Computed values

Compound	Theory	Remark	Shortest C-Ru distance (adsorbate C, surface Ru) [Å]	Shortest H-Ru distance (adsorbate H, surface Ru) [Å]	d(C–H) in the adsorbate [Å]	Longest C-C bond length in the adsorbate [Å]
CH3CH2CH2CH adsorbed on Ru(10-11)	rev-vdW-DF2	some starts fell apart, so it may be short-lived	2.06	1.77	1.24	1.54